Simulation summary

[PBE+D3(BJ)] W2S3Se (P-6m2), As at the S position (site 3 of 3), sublattice concentration 1/18: substitution energy = 2.12 eV
[DFT-LDA] chalcopyrite InCuSe2, Cd at the In position, sublattice concentration 1/8 (remark: doubtful: it includes the strain energy of another functional's geometry): substitution energy = 0.32 eV
[PET-OMat-S (machine-learned potential)] K2Na3Br5 (I4/mmm), Sr substituting for K, 1 in 10: substitution energy = -0.53 eV
[GGA-PBE] NiPdPt2Si4 (Pm), Fe at the Ni position, sublattice concentration 1/4: substitution energy = -0.08 eV
[GGA-PBE] Sn4Ge2SeTe5 (P3m1), Ag substituting for Sn (site 1 of 4), 1 in 12: substitution energy = 0.66 eV
[GGA-PBE] Hf2Au (I4/mmm), V substituting for Hf, under -0.75% of biaxial strain in the (001) plane, 1 in 18 (remark: doubtful: it includes the strain energy of another functional's geometry): substitution energy = 1.24 eV
[TPSS] AlScO3 perovskite (Pnma), Ga at the Sc position, sublattice concentration 1/8 (remark: doubtful: it includes the strain energy of another functional's geometry): substitution energy = 4.75 eV
[GGA-PBEsol] L12 Al3Y, Zn at the Al position, sublattice concentration 1/24: substitution energy = 0.08 eV